Simulation summary

Within HSE06, In_Mg in tetragonal CaMg2Au2 in I4/mmm (1 in 10) is found to have a substitution energy of 0.15 eV.
The (110) surface of YHOSe in P21/m (12.5 Å film) was studied in r2SCAN, where its electron affinity equals 1.59 eV.
Within PBEsol+SOC, Se_N in orthorhombic AgCNS in Pnnm (25% Se) is found to have a net spin moment of the cell of 1 μB, a largest spin moment on one atom of 0.322 μB and a largest orbital moment on one atom, in size of 0.003 μB.
Within SOGGA11, B2 PdAl in Pm-3m is found to have a density of states within about 0.4 eV of the Fermi level of 0.345 states/eV per atom.
triclinic In3Al3PAs5 in P1 was studied in r2SCAN, where its lattice constant a equals 4.138 Å, its lattice constant b equals 8.260 Å and its lattice constant c equals 9.269 Å.
A two-dimensional crystal of monoclinic Hf3Zr2S5Se5 in Cm (2 layers) was studied in sX-LDA, where its theoretical band gap equals 1.02 eV.
Within HSE06, neutral Mn_P (site 1 of 3) in tetragonal La2MnIr3P4 in P-4m2 (30-atom cell) is found to have a density of states within about 0.4 eV of the Fermi level of 0.346 states/eV per atom, a spin polarisation near the Fermi level of 1.94 %, a net spin moment of the cell of 15.22 μB and a largest spin moment on one atom of 4.018 μB.
Ga_Al (6-fold site) in trigonal Pt2Al3 in P-3m1 (1 in 27) was studied in r2SCAN, where its density of states within about 0.4 eV of the Fermi level equals 0.181 states/eV per atom.
A neutral Ag-on-Pd antisite in WPd2Ag in P4/mmm (32-atom cell) was studied in PBEsol, where its density of states within about 0.4 eV of the Fermi level equals 0.528 states/eV per atom.
Within LDA, Ti2Ni3Cu in P-3m1 is found to have a formation energy of -0.37 eV/atom.
S_P in monoclinic K2NaInP2 in C2/c (1 in 8) was studied in PBEsol, where its lattice constant a equals 9.300 Å, its lattice constant b equals 14.89 Å, its lattice constant c equals 6.623 Å, its mean distance from the doped site to its 4 nearest neighbours equals 2.845 Å and its change in volume per atom equals 0.852 %.
Within r²SCAN+rVV10+SOC, neutral Mg_Zr in cubic MgZr3N in Pm-3m (35-atom cell) is found to have a density of states within about 0.4 eV of the Fermi level of 0.518 states/eV per atom.
Within HSEsol, the (110) surface of Zr5Zn in P4/mmm (4.5 Å film) is found to have a density of states within about 0.2 eV of the Fermi level of 0.955 states/eV per atom.
monoclinic Hf6C3N2O in C2/m was studied in r²SCAN+rVV10, where its formation energy equals -1.76 eV/atom.
Within r2SCAN, neutral Ga_In in monoclinic InGaSe3 in Cc (30-atom cell, from the pure elements) is found to have a formation energy of 0.00 eV.
Within PBEsol+DMFT, W_Al in cubic TaCo2Al in Fm-3m (1 in 8) is found to have a largest lasting moment of a d shell in the paramagnet of 0.722 μB and a largest instantaneous moment of a d shell of 1.521 μB.
Within r2SCAN, hexagonal ZrMn6AlIn5 in P-6m2 is found to have a net magnetic moment of 1.63 μB/atom.
Within PBEsol, Mn substituting for Ti (3-fold site) in WTiC2 in P31m (1 in 9) is found to have a density of states within about 0.4 eV of the Fermi level of 0.474 states/eV per atom.
P_Ni in rhombohedral LaNiO3 in R-3c (1 in 8) was studied in PBEsol, where its density of states within about 0.4 eV of the Fermi level equals 0.299 states/eV per atom, its spin polarisation near the Fermi level equals -21.11 %, its net spin moment of the cell equals 3.513 μB and its largest spin moment on one atom equals 0.980 μB.
Within PBEsol, hexagonal Pb6SeS5 in P-62m is found to have an elastic Debye temperature of 202.2 K.
tetragonal AgHg2TlS4 in I-42m was studied in HSE06, where its theoretical widest gap near the Fermi level equals 0.509 eV and its theoretical gap between filled and empty levels equals 0.509 eV.
Within sX-LDA, the (10-10) surface of ZnSnF6 in R-3 (7.6 Å film) is found to have a theoretical band gap of 4.33 eV.
Within PBEsol, RhNi2Te6 in P-31m is found to have a density of states within about 0.2 eV of the Fermi level of 0.425 states/eV per atom.
tetragonal Cr4Fe5 in I4/mmm was studied in r2SCAN, where its volume equals 11.5 Å³/atom.